Simulation summary

crystal & symmetry & system & functional & surface energy per unit area [J m-2] \\
\hline
tetragonal Li2Zn5TiS8(103) & P-4 & - & r2SCAN & 0.58 \\
monoclinic Ca15Mg6Sb4As2S12(001) & C2/m & - & r²SCAN+rVV10 & 0.66 \\
HP-bismuth oxide(11-20) & - & - & r2SCAN & 0.52 \\
monoclinic W4Ni2Rh3Ir7(001) & Pm & spin polarisation off & r2SCAN & 2.79 \\